First-principles data

PET-OMAD-S (machine-learned potential) predicts that the (11-20) surface of Mg2Cd3S4Se [R3m] (4.1 Å film) has a surface energy of 0.39 J/m2. DFT (r2SCAN) predicts that Ca at the Mg position in tetragonal Rb₂MgMnF₆ [P4/mmm] (1 in every 4 substituted) (remark: not the ground state) has a lattice constant a of 5.928 Å, a lattice constant c of 4.195 Å, a mean distance from the doped site to its 6 nearest neighbours of 2.211 Å and a change in volume per atom of 3.483 %. PET-MAD-S 1.6 (machine-learned potential) predicts that Ba5Ag [P4/mmm] has a volume of 52.8 Å³/atom. DFT (r2SCAN) gives the (001) facet of orthorhombic MnRhP [Pnma] (slab thickness = 3.5 Å) a density of states within about 0.2 eV of the Fermi level of 0.347 states/eV per atom, a spin polarisation near the Fermi level of -5.61 % and a largest spin moment on one atom of 4.236 μB. PBEsol+U+SOC predicts that the (100) facet of zircon-type HoVO₄ (slab thickness = 3.6 Å) (remark: doubtful: it includes the strain energy of another functional's geometry) has a surface energy of 0.62 J/m2. DFT (r2SCAN) predicts that a 2D sheet of rhombohedral Co₃NiO₈ [R3̄m] (layer number N = 1) has an electron affinity of 7.85 eV. DFT (r2SCAN) gives the (110) facet of tetragonal Zr₄TiZn [P4/mmm] (slab thickness = 6.5 Å) a mean distance to the nearest neighbour of 2.877 Å, a distance between the film's outermost nuclei of 4.683 Å and a shortest distance between two atoms of 2.834 Å. hybrid DFT (HSE06) predicts that Sc at the Ru position in CsCl-type RuSi [Pm3̄m] (1 in every 16 substituted) has a density of states within about 0.4 eV of the Fermi level of 0.213 states/eV per atom. DFT (PBEsol) predicts that Zn at the Al position (5-fold site) in orthorhombic ordered LaPd₂In₀.₅Al₁.₅ [C222] (1 in every 9 substituted) has a substitution energy of 0.65 eV. HSEsol predicts that the (010) facet of monoclinic Sr₄Ca₃Zn₂ [C2/m] (slab thickness = 6.3 Å) has a density of states within about 0.2 eV of the Fermi level of 0.864 states/eV per atom. TM predicts that the neutral Mn self-interstitial in hexagonal FrMnBr₃ [P6₃/mmc] (30-atom supercell) (remark: not the ground state) has a net spin moment of the cell of 33 μB and a largest spin moment on one atom of 4.376 μB. PBEsol+SOC gives monoclinic Co₅Pd₂ [C2/m] a density of states within about 0.2 eV of the Fermi level of 1.081 states/eV per atom, a largest spin moment on one atom of 1.810 μB and a largest orbital moment on one atom, in size of 0.088 μB. hybrid DFT (HSE06) gives tetragonal Rb₂CuAuCl₂Br₄ [I4/mmm] a lattice constant a of 7.642 Å, a lattice constant c of 10.92 Å, a density of 4.280 g/cm³, a mean distance to the nearest neighbour of 2.644 Å and a mean distance from Rb to its 12 nearest neighbours of 3.854 Å. DFT-LDA predicts that Mn substituting for Mg in MgTiFe4 [F-43m] (1 in 4) (remark: doubtful: it includes the strain energy of another functional's geometry) has a substitution energy of 0.51 eV. hybrid DFT (HSE06) predicts that a sheet of VSnPt2Se8 [C2/m] (2 layers) has a net magnetic moment of 0.08 μB/atom. SOGGA predicts that Ge substituting for Ga (site 1 of 3) in La2Au3ZnGa4 [P-4m2] (1 in 16) (remark: doubtful: it includes the strain energy of another functional's geometry) has a substitution energy of 0.16 eV.